DFT results

Within DFT-r2SCAN, an O atom (bonded to 2 In and 1 Ga at 1.87 to 2.19 Å) in amorphous oxide with a metal composition of In:Ga:Zn = 4:2:3 (defect-free quenched configuration #1) (remark: such values missed their lab check; a learned potential made the glass) is found to have a ¹⁷O NMR quadrupolar coupling parameter C_Q of 4.44 MHz and a quadrupole asymmetry parameter η of 0.22.

gaseous AuCl (name: gold monochloride) was studied in PBE0-D3(BJ)//ωB97X-D3(BJ) (remark: not checked against measurements; includes a large, rough spin-orbit shift), where its vertical ionization energy equals 10.27 eV and its adiabatic ionization potential equals 10.27 eV.

Within DFT-HSE06, hydrogen interstitial (H_i) in a-In-Ga-Zn-O with In:Ga:Zn = 1:2:1 (site-averaged value) (remark: a learned potential made the glass; not checked against measurements; leaves out levels buried in the valence band, so may be too shallow; some of its traps are shallow in r2SCAN, and may ionise in a larger cell) is found to have a filled Kohn-Sham defect level relative to the conduction band minimum (charge -1, as a hydroxyl beside two trapped electrons) of -1.14 eV.

a T-phase (P42/nmc) Hf0.5Zr0.5O2 (110) film with 8 layers of metal ions and vacuum on both sides (indexing cell: 3.6 × 3.6 × 5.2 Å, cation order: alternating Hf/Zr planes, adsorbates: none) was studied in PBEsol on r²SCAN+rVV10 geometries (remark: not checked against measurements; it may have no barrier to the lower form; only metastable), where its surface energy σ (mean of both faces) equals 1.73 J/m2, its ΔE_tot w.r.t. the bulk P21/c phase equals 460.0 meV per cation and its absolute vacuum-level difference between the two surfaces equals 0.01 eV.

The point defect Be_{B} in zinc-blende boron monophosphide (#216) was studied in r²SCAN with HSE06 band edges (remark: may be too deep; only probably shallow; this method missed its lab check), where its (0/1−) charge transition level above the VBM equals 0.21 eV and its (0/1−) charge transition level below the CBM equals 1.75 eV.

The reaction NH2* + tBuCOOH → O2CtBu* + NH3 (tBuCOOH = pivalic acid) on a-Si3N4 slab terminated by NH2 (4.3 nm⁻²) and NH (4.3 nm⁻²) (A = 1.16 nm², P = 10 Pa) was studied in transition-state theory on rev-vdW-DF2//r²SCAN+rVV10 (remark: this method missed its lab check on sticking probabilities; its edge-sharing tetrahedra may be unusually reactive; one patch of a glass that a learned potential made; the slab has a lower form), where its Arrhenius activation energy for reaction from the adsorbed state (250 °C) equals 0.83 eV, its log10 of the rate constant from the adsorbed state in s⁻¹ at 250 °C equals 5.2, its log10 of the rate constant of the reverse reaction in s⁻¹ at 250 °C equals 6.9 and its log10 of the fraction of impinging molecules that react at 250 °C equals -3.8.

A surface N atom (bonded to 3 H and Hf; donating 2 H bonds to O; 0.9 Å above the adsorbate-free surface's top heavy atom) beside reacted acetic acid (split into C2H3O2 (on Hf) and H (on N)) on amine-functionalized monoclinic HfO2(001) bearing 3.8 bridging NH2 and 3.8 bridging OH groups per square nanometer (areal coverage of 0.95 per square nanometer) was studied in r²SCAN ΔSCF on r²SCAN+rVV10 geometries (remark: its lab check passed, but had no case like this; the surface is metastable, as it has a lower form; other products may be lower), where its N 1s binding energy (referenced to the vacuum level of the adsorbate-free surface, calibrated to one measured line) equals 404.29 eV.

Within DFT-r2SCAN, titanium (#194) (under (10-10)[-12-10] shear, all other stress components relaxed) (remark: in r2SCAN the structure is unstable, or nearly so, even before it's strained) is found to have a relative change in shear-plane spacing at 12.2% shear strain of 3.0 % and a relative change in shear-plane spacing at 14% shear strain of 4.1 %.

Within r²SCAN+rVV10//rev-vdW-DF2, the reaction SiI4* → SiI3* + I* on Si-terminated tetragonal MoSi2(112) precovered with 7.3 Si per nm² (1.24 nm² cell) (remark: the same calculation in rev-vdW-DF2 missed its lab check on clean surfaces' barriers; the surface itself rearranges; the layer rearranges into a lower form than its reference; the search may have missed a lower arrangement of the layer) is found to have a reverse activation barrier from the separately adsorbed products of 2.12 eV.

The reaction B-N + H2O → B-OH + H-N of one molecule with one B-N bond in H-containing amorphous SiBCN (8 at.% H, simulated as Si28B24N54C8H10) (at one 1.45 Å bond picked for a low transition state, with the attacked B bonded to 3 N, and the leaving N to 1 H and 2 B at angles of 104° and 118° to the bond, in the product) was studied in r²SCAN+rVV10 (remark: the glass is a bond-switching model; the attacked bond doesn't fully break), where its leaving-group distance d(B–N_lg) at the attacked B equals 1.60 angstrom, its distance from the molecule-derived O to the attacked B site equals 1.46 angstrom, its interatomic distance between the reacting molecule's O and the migrating H equals 2.57 angstrom and its interatomic distance between the departing N and the migrating H equals 1.03 angstrom.

An In atom (bonded to 4 O; to 5 O without the defect; 2.16 Å from the defect) at an O vacancy (charge +2; the missing O was bonded to 4 In; nearest metals In at 2.2 Å, In at 2.2 Å, In at 2.7 Å, In at 3.4 Å and In at 3.7 Å) in amorphous In-Ga-Zn oxide (In:Ga:Zn = 4:1:1) was studied in LAK on r²SCAN geometries (remark: such values missed their lab check, which had only other elements; a learned potential made the glass; includes a lasting rearrangement of the glass), where its ¹¹⁵In quadrupolar coupling constant C_Q equals 186 MHz.

Within r²SCAN+rVV10, antipolar orthorhombic (Pbca) HfO2 with Sn on 6.25% of the cation sites (stress-free, one quasi-random Hf30Sn2O64 cell) is found to have an ECN of Sn of 6.9, an average first-shell bond length of Sn of 2.128 angstrom, an ECN of Hf of 6.9, an average first-shell bond length of Hf of 2.134 angstrom, an ECN of O of 3.5 and an average first-shell bond length of O of 2.132 angstrom.

the reaction Cu(acac)2* → Cu(acac)* + acac* on Al-terminated θ-CuAl2(001) precovered with 2.7 CH3CH(CH2)CH3 per nm² (1.83 nm² cell, acac: acetylacetonate) was studied in rev-vdW-DF2 (remark: this method missed its lab check on clean surfaces' barriers; the surface itself rearranges; the layer rearranges into a higher form than its reference, and a lower one may exist; the search may have missed a lower arrangement of the layer; the clean surface's value is doubtful), where its difference in gas-referenced transition-state energy between the covered and clean surfaces (covered − clean) equals 0.16 eV.

Within DFT-r2SCAN, an O atom (bonded to 2 In and 2 Ga; to 1 In and 2 Ga without the defect; 2.88 Å from the defect) at an O vacancy (charge 0; the missing O was bonded to 2 In and 1 Ga; nearest metals In at 1.0 Å, In at 2.2 Å, Ga at 2.9 Å, Ga at 3.4 Å and Zn at 3.7 Å) in non-crystalline InGaZnO4 formed by cooling at 270 kelvin per picosecond (remark: such values missed their lab check; a learned potential made the glass; the structure isn't a minimum in HSE06) is found to have a ¹⁷O NMR quadrupolar coupling parameter C_Q of 1.98 MHz and a quadrupole asymmetry parameter η of 0.80.

a lone O ad-atom on Co(0001) was studied in transition-state theory on RPBE (remark: the same calculation in r2SCAN+rVV10 missed its lab check on barriers), where its k_hop per path along the easiest direction (T = 25 °C) equals 7e+06 s⁻¹, its k_hop per path along the easiest direction (T = 100 °C) equals 1.1e+08 s⁻¹, its k_hop per path along the easiest direction (T = 250 °C) equals 2.8e+09 s⁻¹ and its k_hop per path along the easiest direction (T = 400 °C) equals 1.6e+10 s⁻¹.

The reaction MeSH → CH3S* + H* (by C-H scission; MeSH = methanethiol) on bare Cu(111) (0.88 nm² cell) was studied in r²SCAN+rVV10 (remark: this method missed its lab check on barriers), where its activation energy Ea referenced to the adsorbed state equals 1.44 eV and its ETS − E(separated reactants) equals 0.58 eV.